First-principles data

We ran r²SCAN+rVV10 on C2H4 adsorbed on Ge(100)-(2×1), with one H on each dimer atom (coverage 0.78 per nm², intact) (remark: at best metastable, as a reacted form is lower in r2SCAN+rVV10) and found that its smallest interatomic distance between non-bonded adsorbate H and surface Ge atoms is 3.34 Å, its largest change in C-H bond length on adsorption is 0.002 Å and its largest C-C bond length change upon adsorption is 0.000 Å.